First-principles data

We ran HISS + one-dimensional multiphonon theory with HSE06 coupling on the Ga(Al)–Hᵢ complex in corundum (alumina) (M_tot = 0 μ_B at q = -1, M_tot = 1 μ_B at q = -2) (remark: such values missed their lab check badly, and real capture can be far faster) and found that its direct non-radiative multiphonon capture cross-section for electrons at 300 K, defect initially in charge state -1 is 9.3e-18 cm².

When a Ga atom (bonded to 4 O; 3.65 Å from the defect) at an O vacancy (charge 0; the missing O was bonded to 2 In and 2 Zn; nearest metals Zn at 1.4 Å, In at 1.8 Å, Zn at 2.3 Å, In at 3.1 Å and Zn at 3.2 Å) in amorphous In-Ga-Zn oxide (In:Ga:Zn = 1:3:2) is calculated with r2SCAN (remark: such values missed their lab check; a learned potential made the glass), the C_Q(⁷¹Ga) is -11.4 MHz and the electric-field-gradient (EFG) asymmetry η is 0.64.

When the band of the Si-O stretch of O bonded to Hf and Si (mixed with the Hf-O stretch of O bonded to Hf and Si; one mode per cell) at the reacting site after the step O-H* + Hf(OiPr)4 → O-Hf(OiPr)3* + iPrOH on hydroxylated α-cristobalite SiO₂(101) (single silanols, 4.9 OH/nm²) (1.6 nm² per periodic cell) is calculated with r2SCAN+rVV10 (remark: the product may have lower forms), the d_avg of the bonds involved in the stretching mode is 1.599 Å, the longitudinal Cartesian force constant between the bonded atoms is 27.9 eV/Å² and the contrib. of named motion to band is 48 %.

When a Be(Sn) center in rutile tin dioxide in #136 (q = -2, with off-site relaxation of the beryllium atom) is calculated with HSE06, the Be self-force constant along the softest principal axis is 4.6 eV/Å², the intermediate principal value of the onsite force-constant tensor Φ_ii of the beryllium atom is 14.9 eV/Å² and the on-site IFC of Be (stiffest axis) is 15.0 eV/Å².

When the Mn(Ga)–V(N) complex in wurtzite gallium nitride (charge +2, spin 3/2, about Cs symmetry, nucleus: Ga with 4 N at 1.94 to 1.98 Å, 3.27 Å from the atom with the most spin) is calculated with r2SCAN on HSE06 geometries (remark: may be spin-contaminated), the e²qQ/h for ⁶⁹Ga is 7.31 MHz and the Voronoi atomic spin population ρ is 0.009 electrons.

We ran r2SCAN on an O atom (bonded to 2 In and 1 Ga; 1.63 Å from the defect) at interstitial H (charge +1; as a hydroxyl; nearest metals In at 2.5 Å, In at 2.6 Å, Ga at 2.6 Å, Zn at 2.7 Å and In at 2.7 Å) in amorphous mixed oxide of indium, gallium and zinc in the atomic proportions 2:1:3 (remark: such values missed their lab check; a learned potential made the glass) and found that its ¹⁷O quadrupolar coupling constant C_Q is -4.38 MHz and its electric-field-gradient (EFG) asymmetry η is 0.82.

When HCOO adsorbed on Ru(0001) precovered with 1.3 cod per nm² (1.59 nm² cell, cod: 1,5-cyclooctadiene) is calculated with r2SCAN+rVV10//rev-vdW-DF2 (remark: the same calculation in rev-vdW-DF2 missed its lab check on clean surfaces; the clean surface's cell may differ in width), the ΔE_ads relative to the clean surface (positive = weaker adsorption) is 0.01 eV.

When an ordered monolayer of the phosphonic acid C11H26NO3P (R-PO(OH)2 → RPO3H* + ½ H2, R = 11-aminoundecyl) on bare Ag(111) substrate is calculated with optB88-vdW on rev-vdW-DF2 geometries (remark: this kind of calculation missed its lab check), the surface coverage that minimizes the energy per molecule (out of 3.47, 3.97 and 4.63) is 3.97 molecules/nm².

We ran r2SCAN+rVV10 on rev-vdW-DF2 geometries on an ordered monolayer of the sulfonic acid C8H18O3S (R-SO3H → RSO3* + ½ H2, R = octyl) on bare Al(111) substrate (areal density 4.15 nm⁻², 2-molecule supercell) (remark: not checked against measurements) and found that its Φ_bare is 4.15 eV.

We ran binary-encounter-Bethe (BEB) theory on G0W0 levels//ωB97X-D3(BJ) on gaseous RhCp(C2H4)(CO) (name: carbonyl(cyclopentadienyl)(ethylene)rhodium) (remark: not checked against measurements) and found that its Maxwellian-averaged ionization rate coefficient at an electron temperature of 2 eV is 1.4e-15 m³/s, its Maxwellian-averaged ionization rate coefficient at an electron temperature of 3 eV is 8.4e-15 m³/s, its Maxwellian-averaged ionization rate coefficient at an electron temperature of 5 eV is 4.5e-14 m³/s and its Maxwellian-averaged ionization rate coefficient at an electron temperature of 10 eV is 2.1e-13 m³/s.

We ran HSE06//r2SCAN+rVV10 on the removal of one surface atom as InCl2(g) on Cl-covered In₀.₅Ga₀.₅As(110) at a coverage of 11.0 Cl atoms/nm², starting from the clean surface (1.46 nm² slab cell) (remark: not checked against measurements; a rebuilt layer, which a real surface needn't reach; an upper bound; the alloy is an ordered stand-in) and found that its energy of removal at the most favourable site found, using surface ligands where any are needed is 3.06 eV.

We ran r2SCAN on r2SCAN+rVV10 geometries on an N atom (in C6H18N3Ti; bonded to 2 C and Ti; one of 3 alike) of reacted Ti(NMe2)4 (split into C6H18FN3Ti (with F from the slab, with no bond to the surface) and C2H6N (on Si)) on fluorine-passivated Si(100)-2×1 surface with a single F on every dimer atom (surface coverage 0.85 nm⁻²) (remark: other products may be lower) and found that its initial-state Bader charge of N (no core hole) is -1.23 e, its final-state partial charge on N from Bader analysis, including the charge of the core hole is -1.17 e, its increase in the adsorbate's Bader electron population with the core hole (an overestimate of the charge transfer) is 0.13 and its range of initial-state N 1s core-level shifts among like atoms (max − min) is 0.12 eV.

When the F(O)–Nb(Hf) complex in baddeleyite-type hafnium oxide (charge 0, spin 1, on the O site with 3 Hf at a mean 2.08 Å, about C1 symmetry, nucleus: Nb with 6 O at 2.09 to 2.27 Å and 1 F at 2.22 Å, part of the defect and with the most spin) is calculated with HSE06, the Voronoi atomic spin population ρ is 1.517 electrons, the site-projected net spin of s character (PAW sphere) is 0.009 electrons, the N_p↑ − N_p↓ in the atom's PAW sphere is 0.014 electrons and the integrated d spin density inside the atomic PAW sphere is 1.457 electrons.

When La-substituted tetragonal HfO₂ (P42/nmc) at 12.5% of cation sites with compensating vacancies at 3.12% of O sites, in a planar dopant arrangement filling adjacent cation planes in turn normal to the a axis of the polar phase (no external stress, supercell composition Hf₂₈La₄O₆₂) is calculated with LDA (remark: not checked against measurements; the tetragonal cell is distorted, and is tetragonal only on average), the shortest pseudocubic lattice parameter is 5.071 Å, the intermediate pseudo-cubic cell parameter is 5.104 Å and the longest edge of the pseudocubic cell is 5.129 Å.

We ran HSE06 on interstitial H near the interface of amorphous HfO2 on amorphous In2O3 (3.4 Å into the amorphous HfO2 from interface 1, bonded to 1 O at charge +1, bonded to 2 Hf at charge -1) (remark: one site in one model; one charge is only metastable; not converged with the cell's size; its depth differs with its charge; this method missed its lab check; includes rebonding) and found that its ΔQ = (Σ m_i ΔR_i²)^½ between charge states +1 and -1 is 27.9 amu^½ Å.

When Ga on Ge's site in Ge4Se3S in P-1 (an ordered alloy, on the 2i site with 1 S + 2 Se neighbours at a mean 2.53 Å, with the pure elements as reservoirs) is calculated with r2SCAN+rVV10 with HSE06 band edges (remark: not checked against measurements), the formation energy with the Fermi level at midgap is -0.22 eV and the most stable charge state with the Fermi level at midgap is -1 e.

When the InH₂F···BH₂F product complex formed by gas-phase ligand exchange between InHF₂ and BH₃ (multiplicity = 1) is calculated with ωB97M-V//ωB97X-D3(BJ) (remark: not checked against measurements), the H(298 K) − ΣH(free reactants, 298 K) is -205.7 kJ mol⁻¹.

When cadmium sulfide in #186 (wurtzite, uniaxial tension along [101̄0], all other stress components relaxed) is calculated with r2SCAN, the interatomic distance of the most elongated Cd-S neighbor pair at 0% strain in tension is 2.543 Å, the interatomic distance of the most elongated Cd-S neighbor pair at 1% strain in tension is 2.547 Å, the interatomic distance of the most elongated Cd-S neighbor pair at 2.5% strain in tension is 2.555 Å, the interatomic distance of the most elongated Cd-S neighbor pair at 5% strain in tension is 2.569 Å, the interatomic distance of the most elongated Cd-S neighbor pair at 7.5% strain in tension is 2.588 Å and the interatomic distance of the most elongated Cd-S neighbor pair at 10% strain in tension is 2.611 Å.

We ran DD-RSH-CAM on a Ti(Al) center in luzonite Ga₀.₇₅Al₀.₂₅As in #215 (alloy with ordered site occupancies) and found that its nearest-neighbour Ti–As distance, charge state +1 is 2.46 Å, its Ti dopant offset from the lattice site at q = +1 is 0.02 Å, its nearest-neighbour Ti–As distance, charge state 0 is 2.52 Å, its Ti dopant offset from the lattice site at q = 0 is 0.01 Å, its nearest-neighbour Ti–As distance, charge state -1 is 2.56 Å and its Ti dopant offset from the lattice site at q = -1 is 0.01 Å.

We ran rev-vdW-DF2 on Zn_4/β-Si₃N₄(0001) (bare surface) (minimum-energy configuration found, non-reacted with the surface) (remark: the same calculation in r2SCAN+rVV10 missed its lab check; the intact adatom is only metastable; the surface is metastable, as it has a lower form) and found that its energy per atom to break the cluster up completely into isolated adatoms on the surface is 0.14 eV and its energy required to detach a single atom from the cluster onto the bare surface as an isolated adatom is -0.58 eV.

We ran r2SCAN+rVV10 on initially bare GaAs(110), after adsorbing 3.0 Br per nm² (1.35 nm² cell) (remark: a rebuilt layer, which a real surface needn't reach; from a provisional projection) and found that its avg. ICOHP(Ga–As) before modification (intact back bonds, lifted surface Ga bound to 2 added Br) is -5.55 eV and its post-modification average ICOHP of the intact back-bonds to As from a raised surface Ga coordinated to 2 added Br is -4.85 eV.

When the band of the symmetric Si-C stretch of CH3 bonded to Si (mixed with the antisymmetric Al-N stretch of N bonded to three Al and Si; the lower in wavenumber of 2 such; one mode per cell) at the reacting site after the step SiMe3(NMe2) → SiMe3* + NMe2* on pristine AlN(101̄0) (0.9 nm² per periodic cell) is calculated with r2SCAN+rVV10 (remark: not checked against measurements; the product may have lower forms), the absolute IR intensity A per cell (E-field perpendicular to the surface) is 9.0 km/mol.

When an O atom (bonded to 1 In and 2 Ga; 2.61 Å from the defect) at an O vacancy (charge +2; the missing O was bonded to 1 In, 1 Ga and 2 Zn; nearest metals Ga at 2.5 Å, In at 2.6 Å, Zn at 2.6 Å, Zn at 3.4 Å and Ga at 3.5 Å) in amorphous In-Ga-Zn oxide (In:Ga:Zn = 1:2:1) is calculated with HSE06 on r2SCAN geometries (remark: such values missed their lab check; a learned potential made the glass), the ¹⁷O quadrupolar coupling constant C_Q is 5.17 MHz.

When the attack of F⁻(aq) that cleaves the Zr–O linkage in ZrF₃–OSi(OH)₃ (a molecular model of zirconium silicate) (3 added explicit waters, c(etchant) = 1 mol/L, via initial addition of the new group to the metal) is calculated with ωB97M-V/SMD//B3LYP-D4 (remark: this method missed its lab check; the change with temperature is unreliable; rough, as its top isn't a saddle; the metal has fewer neighbors than in many solids, so may react far more easily than its film; the metal may hold too few waters; ωB97M-V's barriers on metals are below measured ones; forms with a further bridge, which can be much lower, were left out), the ΔG‡(80 °C, largest rise from reactants or any earlier minimum) is 52.7 kJ mol⁻¹ and the log10 of the pseudo-first-order Eyring rate constant per bond in s⁻¹ at 80 °C and 1 mol/L etchant is 5.1.